Computed values

formula  system  method  remark  absolute IR intensity A per cell (E-field perpendicular to the surface) [km/mol]
alpha-cristobalite SiO$_{2}$ (101) surface carrying 4.9 × 10¹⁴ single silanols/cm²  band of the skeletal bend at CH bonded to two C and Hf (the lower in wavenumber of 2 such; 4 modes per cell) at the reacting site after the step O-Hf(C5H5)2Cl* + H2O → O-Hf(C5H5)2(OH)* + HCl (earlier: HfCp2Cl2 binds at O-H and loses Cl as HCl), 1.6 nm² surface cell  r2SCAN+rVV10  not checked against measurements; the product may have lower forms  1.3
otherwise H-covered Si(110)  band of the symmetric Ge-H stretch of GeH3 bonded to Ge (one mode per cell) at the reacting site after the step GeH4(g) → GeH3* + H* (at two bonded surface atoms (bare Ge and bare Ge)), 1.3 nm² cell  GGA-PBEsol  not checked against measurements; the product may have lower forms  37
β-Si3N4(0001) with 6.0 NH2 and 6.0 NH per nm²  band of the bend of CH bonded to two C and Ru (mixed with the C-C stretch of CH bonded to two C and Ru; the 3rd highest in wavenumber of 4 such; 2 modes per cell) at the reacting site after the step N-H* + RuCp2 → N-Ru(C5H5)* + CpH, 1.5 nm² cell  r2SCAN+rVV10  not checked against measurements; the product may have lower forms  9.4
a-InGaZnO$_{4}$ terminated by OH at an areal density of 6.9 nm⁻²  band of the antisymmetric Si-H stretch of SiH2 bonded to two O (one mode per cell) at the reacting site after the step O-SiH3* + H2O → O-SiH2(OH)* + H2 (earlier: SiH3(NiPr2) binds at O-H and loses NiPr2 as HNiPr2), 1.2 nm² surface cell  rev-vdW-DF2  not checked against measurements; one small patch, and a learned potential made the glass; the product may have lower forms  57